With r2SCAN, we obtain for the (111) surface of NdRh3C (space group Pm-3m) (ending in half a plane of C over NdRh3) a scalar surface stress ½ Tr f (positive if tensile) of 2.1 N/m.

Calculations on a Nb-on-Sn substitution in 1T-tin diselenide with r2SCAN+rVV10 with HSE06 band edges yield a ZPL for capture of a valence-band hole (initial charge state 0) of 0.70 eV, a relaxation energy E_rel (hole capture, initial charge 0) of 0.21 eV, a mean phonon energy Eph for capture of a hole by the 0 charge state of 16 meV, a lower-bound Huang-Rhys factor for capture of a hole by the defect with charge 0 of 13.0, a classical hole capture barrier (q = 0) of 0.28 eV and a PL peak position for radiative hole capture by the 0 charge state of 0.49 eV.